DFT results

compound  space group  method  result
Tb₄RhIn  F4̄3m, #216  r²SCAN  unscreened Drude ħω_p 1.39 eV; lowest volume plasmon energy Ep 12.56 eV; solar absorptance of an opaque sample 43 %; T_vis of a 10 nm film 23 %; mean ε2 over 800–2500 nm (interband only, no Drude term) 43
LaNi₅B₂  Immm, #71  r²SCAN  unscreened Drude ħω_p 3.95 eV; lowest principal unscreened plasma frequency 3.25 eV; lowest volume plasmon energy Ep 15.35 eV; Q_LSP (−ε′/ε″) at 633 nm 0.25; solar absorptance of an opaque sample 38 %; T_vis of a 10 nm film 20 %
Mg₇Au₂Ga  P3m1, #156  r²SCAN  unscreened Drude ħω_p 5.53 eV; lowest principal unscreened plasma frequency 4.94 eV; lowest volume plasmon energy Ep 10.38 eV; Q_LSP (−ε′/ε″) at 633 nm 0.12; solar absorptance of an opaque sample 28 %; T_vis of a 10 nm film 18 %
TaNb₃Ir₄  Pmma, #51  r²SCAN  unscreened Drude ħω_p 5.35 eV; lowest principal unscreened plasma frequency 4.61 eV; lowest volume plasmon energy Ep 13.49 eV; solar absorptance of an opaque sample 37 %; T_vis of a 10 nm film 18 %; bandwidth of hyperbolic dispersion 0.00 eV
Zr₆C₃O₂  C2/m, #12  r²SCAN  unscreened Drude ħω_p 3.46 eV; lowest principal unscreened plasma frequency 2.83 eV; lowest volume plasmon energy Ep 16.57 eV; Q_LSP (−ε′/ε″) at 633 nm 0.30; solar absorptance of an opaque sample 42 %; T_vis of a 10 nm film 34 %
BaCa₂Al  P4mm, #99  r²SCAN  unscreened Drude ħω_p 2.69 eV; lowest principal unscreened plasma frequency 2.18 eV; lowest volume plasmon energy Ep 8.74 eV; Q_LSP (−ε′/ε″) at 633 nm 1.1; solar absorptance of an opaque sample 36 %; T_vis of a 10 nm film 53 %
Ca₂Rh₄AgSb₃  P4̄m2, #115  r²SCAN  unscreened Drude ħω_p 3.57 eV; lowest principal unscreened plasma frequency 3.39 eV; lowest volume plasmon energy Ep 14.04 eV; Q_LSP (−ε′/ε″) at 633 nm 0.31; solar absorptance of an opaque sample 42 %; T_vis of a 10 nm film 34 %
MgIrGa4  Pmma  r²SCAN  unscreened Drude ħω_p 4.10 eV; lowest principal unscreened plasma frequency 3.51 eV; lowest volume plasmon energy Ep 15.18 eV; solar absorptance of an opaque sample 43 %; T_vis of a 10 nm film 13 %; bandwidth of hyperbolic dispersion 0.00 eV
ScRuB₄  Cmmm, #65  r²SCAN  unscreened Drude ħω_p 3.66 eV; lowest principal unscreened plasma frequency 2.95 eV; lowest volume plasmon energy Ep 22.59 eV; solar absorptance of an opaque sample 51 %; T_vis of a 10 nm film 26 %; bandwidth of hyperbolic dispersion 0.00 eV
Mg3InN  Pm-3m  r²SCAN  unscreened Drude ħω_p 5.02 eV; lowest volume plasmon energy Ep 12.04 eV; Q_LSP (−ε′/ε″) at 633 nm 1.1; solar absorptance of an opaque sample 38 %; T_vis of a 10 nm film 47 %; mean ε2 over 800–2500 nm (interband only, no Drude term) 28
Sr₂Pd₄Zn₃Al  P4̄m2, #115  r²SCAN  unscreened Drude ħω_p 4.49 eV; lowest principal unscreened plasma frequency 3.72 eV; lowest volume plasmon energy Ep 10.33 eV; Q_LSP (−ε′/ε″) at 633 nm 0.89; solar absorptance of an opaque sample 30 %; T_vis of a 10 nm film 36 %
ZrNiB₄  Pbam, #55  r²SCAN  unscreened Drude ħω_p 3.04 eV; lowest principal unscreened plasma frequency 2.62 eV; lowest volume plasmon energy Ep 21.72 eV; solar absorptance of an opaque sample 48 %; T_vis of a 10 nm film 31 %; bandwidth of hyperbolic dispersion 0.00 eV
BaMn₂Ga₉  P6/mmm, #191  r²SCAN  unscreened Drude ħω_p 3.19 eV; lowest principal unscreened plasma frequency 2.72 eV; lowest volume plasmon energy Ep 13.24 eV; solar absorptance of an opaque sample 40 %; T_vis of a 10 nm film 16 %; bandwidth of hyperbolic dispersion 0.00 eV
Nb₁₃Rh₃  Amm2, #38  r²SCAN  unscreened Drude ħω_p 4.41 eV; lowest principal unscreened plasma frequency 4.18 eV; lowest volume plasmon energy Ep 10.54 eV; Q_LSP (−ε′/ε″) at 633 nm 0.37; solar absorptance of an opaque sample 30 %; T_vis of a 10 nm film 15 %
La₃Zn₂In  P4/mmm, #123  r²SCAN  unscreened Drude ħω_p 3.59 eV; lowest principal unscreened plasma frequency 3.47 eV; lowest volume plasmon energy Ep 11.66 eV; Q_LSP (−ε′/ε″) at 633 nm 0.12; solar absorptance of an opaque sample 39 %; T_vis of a 10 nm film 20 %
Rh₄Ir₅  I4/mmm, #139  r²SCAN  unscreened Drude ħω_p 7.70 eV; lowest principal unscreened plasma frequency 7.55 eV; Q_LSP (−ε′/ε″) at 633 nm 0.76; solar absorptance of an opaque sample 18 %; T_vis of a 10 nm film 8 %; bandwidth of hyperbolic dispersion 0.00 eV
Y₂CuGa₂Ge  P6̄m2, #187  r²SCAN  unscreened Drude ħω_p 3.72 eV; lowest principal unscreened plasma frequency 2.26 eV; lowest volume plasmon energy Ep 14.40 eV; solar absorptance of an opaque sample 50 %; T_vis of a 10 nm film 36 %; bandwidth of hyperbolic dispersion 0.00 eV
ScW₆Mo₅  Immm, #71  r²SCAN  unscreened Drude ħω_p 5.73 eV; lowest principal unscreened plasma frequency 5.56 eV; lowest volume plasmon energy Ep 15.38 eV; Q_LSP (−ε′/ε″) at 633 nm 0.05; solar absorptance of an opaque sample 35 %; T_vis of a 10 nm film 17 %
TbPdIn  P6̄2m, #189  r²SCAN  unscreened Drude ħω_p 3.76 eV; lowest principal unscreened plasma frequency 2.96 eV; solar absorptance of an opaque sample 45 %; T_vis of a 10 nm film 26 %; mean ε2 over 800–2500 nm (interband only, no Drude term) 27
Y₂W₂Si₂C  C2/m, #12  r²SCAN  unscreened Drude ħω_p 2.63 eV; lowest principal unscreened plasma frequency 2.44 eV; lowest volume plasmon energy Ep 18.13 eV; solar absorptance of an opaque sample 49 %; T_vis of a 10 nm film 26 %; bandwidth of hyperbolic dispersion 0.00 eV
TaNb6Zn  Amm2  r²SCAN  unscreened Drude ħω_p 5.35 eV; lowest principal unscreened plasma frequency 4.90 eV; lowest volume plasmon energy Ep 20.79 eV; Q_LSP (−ε′/ε″) at 633 nm 0.38; solar absorptance of an opaque sample 32 %; T_vis of a 10 nm film 17 %
MoNiIr₂  I4/mmm, #139  r²SCAN  unscreened Drude ħω_p 5.49 eV; solar absorptance of an opaque sample 33 %; T_vis of a 10 nm film 9 %; bandwidth of hyperbolic dispersion 0.00 eV; mean ε2 over 800–2500 nm (interband only, no Drude term) 53
Y₃PdAu₂  P4/mmm, #123  r²SCAN  unscreened Drude ħω_p 5.38 eV; lowest principal unscreened plasma frequency 5.06 eV; lowest volume plasmon energy Ep 11.76 eV; Q_LSP (−ε′/ε″) at 633 nm 1.0; solar absorptance of an opaque sample 37 %; T_vis of a 10 nm film 61 %
Sr₂Zn₃Ga  Fmmm, #69  r²SCAN  unscreened Drude ħω_p 4.39 eV; lowest principal unscreened plasma frequency 3.22 eV; lowest volume plasmon energy Ep 2.95 eV; width of the transparent window on the high-energy side of the plasmon 0.00 eV; Q_LSP (−ε′/ε″) at 633 nm 1.7; solar absorptance of an opaque sample 31 %